First-principles data

[ωB97M-V/SMD//B3LYP-D4] bond-breaking attack of water aided by F⁻ on the Si–Si bond of the Si model cluster SiH(SiH3)2-SiH3 in aqueous solution, 3 added explicit waters, c(etchant) = 1 mol/L, along the associative path (remark: this method missed its lab check): gas-phase electronic contribution to the activation free energy at 25 °C = 5.6 kJ/mol, continuum solvation contribution to ΔG‡ at 25 °C = 62.6 kJ/mol, zero-point vibrational energy (ZPVE) contribution to the Gibbs energy of activation at 25 °C = 0.5 kJ/mol, thermal contribution to the activation enthalpy (excluding zero-point energy) at 25 °C = -0.6 kJ/mol, entropy term (-TΔS) of the free energy barrier at 25 °C = 55.0 kJ/mol
[ωB97M-V/SMD//B3LYP-D4] wet-etch step in which aqueous F⁻ breaks the Sc-O bond of the Sc2O3 cluster model Sc(OH)2(H2O)-OSc(OH)2(H2O), microsolvated by 3 extra waters, 1 mol/L etchant, metal binds the entering ligand first (remark: this method missed its lab check; the metal has fewer neighbors than in many solids, so may react far more easily than its film; the metal may hold too few waters; ωB97M-V's barriers on metals are below measured ones; forms with a further bridge, which can be much lower, were left out): gas-phase electronic contribution to the activation free energy at 25 °C = -2.7 kJ/mol, continuum solvation contribution to ΔG‡ at 25 °C = 42.8 kJ/mol, zero-point vibrational energy (ZPVE) contribution to the Gibbs energy of activation at 25 °C = 3.3 kJ/mol, thermal contribution to the activation enthalpy (excluding zero-point energy) at 25 °C = -4.5 kJ/mol, entropy term (-TΔS) of the free energy barrier at 25 °C = 8.7 kJ/mol
[ωB97M-V/SMD//B3LYP-D4] aqueous TiF3-OTi(OH)3 + HF2⁻ reaction (Ti–O cleavage, TiO2 cluster model), microsolvated by 3 extra waters, 1 mol/L etchant, metal binds the entering ligand first (remark: this method missed its lab check; the metal has fewer neighbors than in many solids, so may react far more easily than its film; the metal may hold too few waters; ωB97M-V's barriers on metals are below measured ones; forms with a further bridge, which can be much lower, were left out): gas-phase electronic contribution to the activation free energy at 25 °C = -1.8 kJ/mol, continuum solvation contribution to ΔG‡ at 25 °C = 40.4 kJ/mol, zero-point vibrational energy (ZPVE) contribution to the Gibbs energy of activation at 25 °C = 1.0 kJ/mol, thermal contribution to the activation enthalpy (excluding zero-point energy) at 25 °C = -3.3 kJ/mol, entropy term (-TΔS) of the free energy barrier at 25 °C = 8.1 kJ/mol
[ωB97M-V/SMD//B3LYP-D4] aqueous cleavage of the Al-O bond of Al(OH)2(H2O)-OSi(OH)3 (a cluster model of a silicate of Al) by HO2⁻ (keeping its O-O bond), microsolvated by 3 extra waters, 1 mol/L etchant, metal binds the entering ligand first (remark: this method missed its lab check; the metal has fewer neighbors than in many solids, so may react far more easily than its film; the metal may hold too few waters; ωB97M-V's barriers on metals are below measured ones; forms with a further bridge, which can be much lower, were left out): gas-phase electronic contribution to the activation free energy at 25 °C = 90.2 kJ/mol, continuum solvation contribution to ΔG‡ at 25 °C = -12.1 kJ/mol, zero-point vibrational energy (ZPVE) contribution to the Gibbs energy of activation at 25 °C = -11.8 kJ/mol, thermal contribution to the activation enthalpy (excluding zero-point energy) at 25 °C = -3.8 kJ/mol, entropy term (-TΔS) of the free energy barrier at 25 °C = 8.0 kJ/mol
[ωB97M-V/SMD//B3LYP-D4] the aqueous cleavage of the Ge-Cl bond of Ge(OH)3-Cl by HF2⁻, 3 further explicit waters, etchant at 1 mol/L, associative path (remark: this method missed its lab check): gas-phase electronic contribution to the activation free energy at 25 °C = -139.7 kJ/mol, continuum solvation contribution to ΔG‡ at 25 °C = 88.7 kJ/mol, zero-point vibrational energy (ZPVE) contribution to the Gibbs energy of activation at 25 °C = 10.2 kJ/mol, thermal contribution to the activation enthalpy (excluding zero-point energy) at 25 °C = -2.2 kJ/mol, entropy term (-TΔS) of the free energy barrier at 25 °C = 58.5 kJ/mol
[ωB97M-V/SMD//B3LYP-D4] aqueous cleavage of the Si-O bond of Si(CH3)(OCH3)(CH2OC(O)(C(CH3)(=CH2)))-OCH3 by acid hydrolysis with H3O⁺, 3 added explicit waters, c(etchant) = 1 mol/L, along the associative path (remark: this method missed its lab check; probably too high, as the hydronium must stay beside the bond): gas-phase electronic contribution to the activation free energy at 25 °C = -60.8 kJ/mol, continuum solvation contribution to ΔG‡ at 25 °C = 53.7 kJ/mol, zero-point vibrational energy (ZPVE) contribution to the Gibbs energy of activation at 25 °C = 10.7 kJ/mol, thermal contribution to the activation enthalpy (excluding zero-point energy) at 25 °C = -4.3 kJ/mol, entropy term (-TΔS) of the free energy barrier at 25 °C = 65.0 kJ/mol
[ωB97M-V/SMD//B3LYP-D4] HO2⁻-induced Si–O scission in Si(OSiH3)3-OH (a cluster mimicking SiO2) in aqueous medium via a pathway that preserves the reagent's O–O bond, 3 added explicit waters, c(etchant) = 1 mol/L, along the associative path (remark: this method missed its lab check): gas-phase electronic contribution to the activation free energy at 25 °C = 72.7 kJ/mol, continuum solvation contribution to ΔG‡ at 25 °C = -1.2 kJ/mol, zero-point vibrational energy (ZPVE) contribution to the Gibbs energy of activation at 25 °C = -2.6 kJ/mol, thermal contribution to the activation enthalpy (excluding zero-point energy) at 25 °C = -4.0 kJ/mol, entropy term (-TΔS) of the free energy barrier at 25 °C = 9.7 kJ/mol
[ωB97M-V/SMD//B3LYP-D4] the aqueous cleavage of the Si-C bond of SiF3-CH(SiH3)2 (a cluster model of SiC or SiCO) by acid hydrolysis with H3O⁺, 3 further explicit waters, etchant at 1 mol/L, associative path (remark: this method missed its lab check; probably too high, as the hydronium must stay beside the bond): gas-phase electronic contribution to the activation free energy at 25 °C = 151.5 kJ/mol, continuum solvation contribution to ΔG‡ at 25 °C = -37.1 kJ/mol, zero-point vibrational energy (ZPVE) contribution to the Gibbs energy of activation at 25 °C = 7.5 kJ/mol, thermal contribution to the activation enthalpy (excluding zero-point energy) at 25 °C = -7.8 kJ/mol, entropy term (-TΔS) of the free energy barrier at 25 °C = 72.8 kJ/mol
[ωB97M-V/SMD//B3LYP-D4] aqueous Hf(OH)3-OHf(OH)3 + HF2⁻ reaction (Hf–O cleavage, HfO2 cluster model), 1 further explicit water, etchant at 1 mol/L, a path on which the metal first binds the new group (remark: this method missed its lab check; the metal has fewer neighbors than in many solids, so may react far more easily than its film; the metal may hold too few waters; with so few waters the separated reactants lie too high, so the etchant seems too reactive; ωB97M-V's barriers on metals are below measured ones; forms with a further bridge, which can be much lower, were left out): gas-phase electronic contribution to the activation free energy at 25 °C = 75.8 kJ/mol, continuum solvation contribution to ΔG‡ at 25 °C = -15.4 kJ/mol, zero-point vibrational energy (ZPVE) contribution to the Gibbs energy of activation at 25 °C = -1.6 kJ/mol, thermal contribution to the activation enthalpy (excluding zero-point energy) at 25 °C = -2.8 kJ/mol, entropy term (-TΔS) of the free energy barrier at 25 °C = 7.0 kJ/mol
[ωB97M-V/SMD//B3LYP-D4] attack of F⁻(aq) that cleaves the In–O linkage in In(OH)2(H2O)–OSi(OH)3 (a molecular model of indium silicate), microsolvated by 3 extra waters, 1 mol/L etchant, metal binds the entering ligand first (remark: this method missed its lab check; the metal has fewer neighbors than in many solids, so may react far more easily than its film; the metal may hold too few waters; ωB97M-V's barriers on metals are below measured ones; forms with a further bridge, which can be much lower, were left out): gas-phase electronic contribution to the activation free energy at 25 °C = 48.8 kJ/mol, continuum solvation contribution to ΔG‡ at 25 °C = 1.7 kJ/mol, zero-point vibrational energy (ZPVE) contribution to the Gibbs energy of activation at 25 °C = -13.5 kJ/mol, thermal contribution to the activation enthalpy (excluding zero-point energy) at 25 °C = -2.5 kJ/mol, entropy term (-TΔS) of the free energy barrier at 25 °C = 4.2 kJ/mol
[ωB97M-V/SMD//B3LYP-D4] oxidation of the Si–Ge bond in the SiGe cluster model SiH2(OH)-GeH3 by H2O2 in aqueous solution, with 3 extra water molecules treated explicitly, 1 mol L⁻¹ etchant, oxidation via a multistep mechanism (remark: this method missed its lab check; ωB97M-V's barriers for Ge and SiGe are far above those from measured etch rates): gas-phase electronic contribution to the activation free energy at 25 °C = -29.2 kJ/mol, continuum solvation contribution to ΔG‡ at 25 °C = 67.2 kJ/mol, zero-point vibrational energy (ZPVE) contribution to the Gibbs energy of activation at 25 °C = 1.0 kJ/mol, thermal contribution to the activation enthalpy (excluding zero-point energy) at 25 °C = -1.0 kJ/mol, entropy term (-TΔS) of the free energy barrier at 25 °C = 51.5 kJ/mol
[ωB97M-V/SMD//B3LYP-D4] the aqueous cleavage of the Ga-N bond of Ga(OH)2(H2O)-NHGa(OH)2(H2O) (a cluster model of GaN) by HF, 3 further explicit waters, etchant at 1 mol/L, a path on which the metal first binds the new group (remark: this method missed its lab check; the metal has fewer neighbors than in many solids, so may react far more easily than its film; the metal may hold too few waters; ωB97M-V's barriers on metals are below measured ones; forms with a further bridge, which can be much lower, were left out): gas-phase electronic contribution to the activation free energy at 25 °C = 80.6 kJ/mol, continuum solvation contribution to ΔG‡ at 25 °C = -13.8 kJ/mol, zero-point vibrational energy (ZPVE) contribution to the Gibbs energy of activation at 25 °C = -12.1 kJ/mol, thermal contribution to the activation enthalpy (excluding zero-point energy) at 25 °C = -0.3 kJ/mol, entropy term (-TΔS) of the free energy barrier at 25 °C = -1.2 kJ/mol